When the (010) facet of SrVF5 (#14) (terminated by half a layer of F, with F beneath, from the bulk band edges) is calculated with hybrid DFT (HSE06), the conduction band minimum below the vacuum level is 3.54 eV.

We ran r²SCAN+rVV10 on the (10-11) facet of SrCd2As2 (#164) (Cd-terminated, with As beneath, from the bulk band edges) and found that its conduction band minimum below the vacuum level is 3.24 eV.

We ran DFT (r2SCAN) on the (100) facet of Pb4ZrTi3O12 (#107) (Pb4O4-terminated, with ZrTi3O8 beneath, from the bulk band edges) and found that its conduction band minimum below the vacuum level is 2.45 eV.

When the (010) surface of CdZnS2 (Pmc21) (ending in S over Zn, from the bulk band edges) is calculated with hybrid DFT (HSE06), the conduction band minimum below the vacuum level is 4.23 eV.

When the (001) facet of wollastonite-type CaGeO3 (O-terminated, with Ca and GeO beneath, from the bulk band edges) is calculated with DFT (r2SCAN), the conduction band minimum below the vacuum level is 2.30 eV.

When the (010) surface of Cs2Al2As2O7 (Imm2) (ending in half a plane of Cs2O over AlO, from the bulk band edges) is calculated with DFT (r2SCAN), the conduction band minimum below the vacuum level is 0.44 eV.

We ran r²SCAN+U on the (101) facet of NaCrF6 (#62) (F-terminated, with 2 F and Na2Cr beneath, from the bulk band edges) and found that its conduction band minimum below the vacuum level is 7.64 eV.

We ran hybrid DFT (HSE06) on the (01-1) facet of C12H12Br2N2Zn (#2) (terminated by H (out of CH3), with CH (out of ZnCH2), half a layer of C, N, 2 H (out of 3 H) and CH beneath, from the bulk band edges) and found that its conduction band minimum below the vacuum level is 2.14 eV.

We ran DFT (r2SCAN) on the (001) facet of double perovskite Sr2YNbO6 (terminated by 2 O, with YNb beneath, from the bulk band edges) and found that its conduction band minimum below the vacuum level is 2.05 eV.

We ran r²SCAN+rVV10 on the (20-1) facet of Ag2In2Te3S (#5) (Te-terminated, with In beneath, from the bulk band edges) and found that its conduction band minimum below the vacuum level is 4.69 eV.

We ran hybrid DFT (HSE06) on the (10-1) facet of Ba2BiO4 (#1) (terminated by half a layer of BiO2, with Ba beneath, from the bulk band edges) and found that its conduction band minimum below the vacuum level is 2.66 eV.

When the (01-1) facet of Lu2Cu(SO4)2(TeO3)2 (#2) (O-terminated, with O, half a layer of S, O, O and Lu beneath, from the bulk band edges) is calculated with hybrid DFT (HSE06), the conduction band minimum below the vacuum level is 5.92 eV.

When the (113) facet of rorisite (CaClF) (#129) (Cl-terminated, with Ca beneath, from the bulk band edges) is calculated with DFT (r2SCAN), the conduction band minimum below the vacuum level is 1.10 eV.

We ran DFT (r2SCAN) on the (111) facet of Bi4V2O11 (#8) (terminated by half a layer of O, with Bi and Bi beneath, from the bulk band edges) and found that its conduction band minimum below the vacuum level is 2.88 eV.

We ran hybrid DFT (HSE06) on the (01-1) surface of MgV4O10 (P-1) (ending in VO over O, from the bulk band edges) and found that its conduction band minimum below the vacuum level is 5.17 eV.

We ran DFT (r2SCAN) on the (100) surface of FeGa3 (P42/mnm) (ending in FeGa2 over FeGa2, from the bulk band edges) and found that its conduction band minimum below the vacuum level is 4.16 eV.